When CaMn2SbN (Cmcm) is calculated with r2SCAN meta-GGA, the calculated least direct gap is 0.44 eV.
When CsMg4P3 (P4/mmm) is calculated with HSEsol, the calculated least direct gap is 2.02 eV, the density is 2.73 g/cm³ and the energy above competing phases is 1 meV/atom.